Calculated properties

Calculations on an O atom (bonded to 1 Si at 1.75 Å and 3 Hf at 2.17 to 2.35 Å; bonded to the added Si; 4.1 Å into the monoclinic HfO2(010) from the electrode's outer plane) at Si on Hf's site (3.2 Å into the monoclinic HfO2(010) from the electrode's outer plane) in a stack of monoclinic-phase HfO2(010) between two Pt(111) electrodes with PBEsol ΔSCF on r2SCAN geometries (remark: atoms' shifts narrowly missed their lab check; one small model of the interface; atoms move off their sites) yield a core-level O 1s binding-energy shift (relative to the same atom without the defect) of 1.28 eV, an initial-state part of the O 1s shift (relative to the same atom without the defect) of 1.08 eV and a final-state (screening) part of the O 1s shift (relative to the same atom without the defect) of 0.20 eV.

Calculations on an O atom (bonded to H and O) of intact adsorbed H2O2 on bare InP(110) (coverage 0.68 per nm²) with HSE06 ΔSCF on r2SCAN+rVV10 geometries (remark: not checked against measurements; at best metastable, as a reacted form is lower; less sure, as electrons probably drifted into a level that the hole pulls down) yield a core-level O 1s binding-energy shift (relative to O bonded to H and O in gaseous H2O2) of -2.75 eV.

Calculations on an added O atom (bonded to 1 Al at 1.82 Å and 2 Hf at 2.00 to 2.13 Å; 1.8 Å into the amorphous HfO2 from the electrode's outer plane) at interstitial O (1.8 Å into the amorphous HfO2 from the electrode's outer plane) in a stack of Ti3AlC(001)–amorphous HfO2–Ti3AlC(001) junction with LAK ΔSCF on r2SCAN geometries (remark: atoms' shifts narrowly missed their lab check; one small model of the interface; the stack's own moments are left out; the shift's zero is unsure by a few tenths of an eV) yield a core-level O 1s binding-energy shift (relative to the mean line 3 to 5.5 Å from the metal in the amorphous HfO2 without the defect) of -0.43 eV.

With r2SCAN ΔSCF on HSE06 geometries, we obtain for an O atom (bonded to 3 Hf at 1.95 to 2.78 Å; 2.6 Å from the defect's centre; 7.2 Å into the amorphous HfO2 from the interface) at an O vacancy (charge +2; 5.3 Å into the amorphous HfO2 from the interface) in a stack of Si(001) with an overlayer of HfO2 (remark: atoms' shifts narrowly missed their lab check; one small model of the interface; includes a wider rearrangement of the stack; atoms move off their sites; the defect has rebonded away from its first site; not converged with the cell's size) a core-level O 1s binding-energy shift (relative to the same atom without the defect) of 0.65 eV.

Calculations on an O atom (bonded to C, and to Al of the surface) of intact adsorbed acetylacetone (enol) on bare, unpassivated amorphous Al2O3 (adsorbate coverage of 0.90 per nm²) with r2SCAN ΔSCF on r2SCAN+rVV10 geometries (remark: not checked against measurements; one small patch, and a learned potential made the glass; at best metastable, as a reacted form is lower) yield a core-level O 1s binding-energy shift (relative to O bonded to C in gaseous Hacac) of 0.21 eV, an initial-state part of the O 1s shift (relative to O bonded to C in gaseous Hacac) of 0.68 eV and a final-state (screening) part of the O 1s shift (relative to O bonded to C in gaseous Hacac) of -0.47 eV.

Calculations on the Ga–Zr complex (GaIn–ZrIn) in c-In2O3 (charge +1, on the In site with 6 O at 2.18 Å and the In site with 6 O at 2.13 to 2.23 Å, atom: O with 1 Zr at 2.08 Å, 1 Ga at 2.11 Å and 2 In at 2.29 Å, 2.1 Å from the defect) with PBEsol ΔSCF on r2SCAN geometries (remark: such values missed their lab check) yield a core-level O 1s binding-energy shift (relative to the perfect crystal) of 0.37 eV.

Calculations on an O atom (bonded to 2 Si at 1.65 to 1.66 Å with an angle of 139°; 2.3 Å from the defect's centre; 0.1 Å into the Si0.5Ge0.5 from the Si0.5Ge0.5/SiO2 interface at the channel's upper face) at a Si dangling bond (backed by one Ge, one O and one Si) with added Cl (charge 0; 0.2 Å into the Si0.5Ge0.5 from the Si0.5Ge0.5/SiO2 interface at the channel's upper face) in a stack of HfO2/SiO2 gate stack on Si0.5Ge0.5(001) biaxially strained to Si with PBEsol ΔSCF on HSE06 geometries (remark: atoms' shifts narrowly missed their lab check; one small model of the interface; the alloy is an ordered stand-in; includes this model's interface dipole) yield a core-level O 1s binding-energy shift (relative to the mean line inside the amorphous SiO2 on the channel's upper face without the defect) of -0.86 eV, an initial-state part of the O 1s shift (relative to the mean line inside the amorphous SiO2 on the channel's upper face without the defect) of 0.30 eV and a final-state (screening) part of the O 1s shift (relative to the mean line inside the amorphous SiO2 on the channel's upper face without the defect) of -1.16 eV.

With LAK ΔSCF on r2SCAN geometries, we obtain for an O atom (neighbours Ga at 1.85 Å (which has 4 O), Ga at 1.87 Å (4 O), Ga at 1.92 Å (4 O); 3.99 Å from the defect) at an O vacancy (charge +2; the missing O was bonded to 2 Ga and 1 Zn; nearest metals Ga at 2.1 Å, Zn at 2.1 Å, Ga at 2.5 Å, Zn at 2.8 Å and Ga at 3.1 Å) in amorphous Ga-Zn oxide (Ga:Zn = 2:1) (remark: not checked against measurements; a learned potential made the glass; includes a lasting rearrangement of the glass; without the cell's charged background, about 0.2 eV higher per unit of positive charge) a core-level O 1s binding-energy shift (relative to its element's mean in the defect-free film) of 0.49 eV.

Calculations on the Hf–O complex (HfSi–ON) in β-Si3N4 [P6_3/m, No. 176] (charge +1, on the N site with 3 Si at 1.73 Å, atom: O with 2 Si at 1.72 to 1.73 Å and 1 Hf at 2.04 Å, part of the defect) with HSE06 ΔSCF on r2SCAN geometries (remark: such values missed their lab check) yield a core-level O 1s binding-energy shift (relative to O on N's site at charge +1) of -0.51 eV.

With PBEsol ΔSCF on r2SCAN+rVV10 geometries, we obtain for a surface O atom (bonded to 3 La, and to Zr of the adsorbate; 0.3 Å below the adsorbate-free surface's top heavy atom) beside the adsorbed product of the step O-Zr(NEtMe)3* + H2O → O-Zr(NEtMe)2(OH)* + HNEtMe (earlier: Zr(NEtMe)4 binds at O-H and loses NEtMe as HNEtMe) on (0001) face of hexagonal-phase La2O3 after hydroxylation, with OH at an areal density of 10.0 nm⁻² (adsorbate coverage of 0.83 per nm²) (remark: its lab check passed, but had no case like this; one of several forms of this termination; the surface is metastable, as it has a lower form; the substrate's O line converged slowly; the product may have lower forms; a little less sure, as it converged slowly) a core-level O 1s binding-energy shift (relative to the substrate's own line) of 0.97 eV.

Calculations on an O atom (bonded to 4 Zr at 2.15 to 2.33 Å; 2.3 Å from the defect's centre; 5.9 Å into the amorphous ZrO2 from the interface) at an O vacancy (charge 0; 5.7 Å into the amorphous ZrO2 from the interface) in a stack of ZrO2 on Al2O3 (both amorphous) with PBEsol ΔSCF on HSE06 geometries (remark: atoms' shifts narrowly missed their lab check; one small model of the interface; includes a wider rearrangement of the stack) yield a core-level O 1s binding-energy shift (relative to the mean line inside the amorphous ZrO2 without the defect) of 0.48 eV, an initial-state part of the O 1s shift (relative to the mean line inside the amorphous ZrO2 without the defect) of 0.53 eV and a final-state (screening) part of the O 1s shift (relative to the mean line inside the amorphous ZrO2 without the defect) of -0.05 eV.

With LAK ΔSCF on r2SCAN geometries, we obtain for an O atom (neighbours Ga at 1.89 Å (which has 3 O), Ga at 1.98 Å (5 O), Ga at 2.06 Å (5 O); 3.02 Å from the defect) at an O vacancy (charge 0; the missing O was bonded to 3 Ga and 1 Zn; nearest metals Ga at 1.4 Å, Ga at 1.8 Å, Zn at 2.6 Å, Ga at 2.8 Å and Ga at 3.5 Å) in amorphous ternary oxide containing gallium and zinc in a mole ratio of 5 to 1 (remark: not checked against measurements; a learned potential made the glass; includes a lasting rearrangement of the glass) a core-level O 1s binding-energy shift (relative to its element's mean in the defect-free film) of -1.20 eV.

Calculations on an O atom (neighbours Zn at 1.99 Å (which has 4 O), In at 2.09 Å (4 O), In at 2.18 Å (5 O), In at 2.30 Å (5 O); 2.65 Å from the defect) at an O vacancy holding one H (charge +1; as H on metal; the missing O was bonded to 4 In; nearest metals In at 1.9 Å, In at 2.4 Å, In at 2.4 Å, In at 2.8 Å and Zn at 3.5 Å) in amorphous In-Zn oxide (In:Zn = 2:1) with HSE06 ΔSCF on r2SCAN geometries (remark: not checked against measurements; a learned potential made the glass; without the cell's charged background, about 0.2 eV higher per unit of positive charge) yield a core-level O 1s binding-energy shift (relative to its element's mean in the defect-free film) of 0.20 eV.

With HSE06 ΔSCF, we obtain for an O atom (bonded to 4 Hf at 2.09 to 2.51 Å; 4.2 Å from the defect's centre; 3.6 Å into the amorphous HfO2 from the SiO2/HfO2 interface nearest the channel's upper face) at an O vacancy (charge +2; 4.5 Å into the amorphous HfO2 from the SiO2/HfO2 interface nearest the channel's upper face) in a stack of HfO2/SiO2/Si(001) (remark: atoms' shifts narrowly missed their lab check; one small model of the interface; includes a wider rearrangement of the stack; a final state kept from drawing electrons into an empty level) a core-level O 1s binding-energy shift (relative to the same atom without the defect) of 0.79 eV.

Calculations on an O atom (neighbours Ga at 1.81 Å (which has 4 O), Ga at 1.85 Å (5 O), Ga at 1.96 Å (3 O); 2.5 Å from the defect) at an O vacancy (charge 0; the missing O was bonded to 2 Ga; nearest metals Ga at 1.4 Å, Ga at 1.6 Å, Ga at 2.7 Å, Ga at 3.6 Å and Ga at 3.6 Å) in amorphous Ga2O3 with r2SCAN ΔSCF (remark: not checked against measurements; a learned potential made the glass) yield a core-level O 1s binding-energy shift (relative to its element's mean in the defect-free film) of 0.37 eV.

With r2SCAN ΔSCF on HSE06 geometries, we obtain for an O atom (bonded to 1 Si at 1.66 Å and 2 Hf at 2.01 to 2.36 Å; 5.2 Å from the defect's centre; 1.1 Å into the amorphous HfO2 from the interface) at an O vacancy with added H (charge +3; 0.9 Å into the amorphous HfO2 from the interface) in a stack of HfO2 on SiO2 (both amorphous) (remark: atoms' shifts narrowly missed their lab check; one small model of the interface; includes a wider rearrangement of the stack; atoms move off their sites; the passivant doesn't stay bonded at the defect) a core-level O 1s binding-energy shift (relative to the same atom without the defect) of 1.26 eV.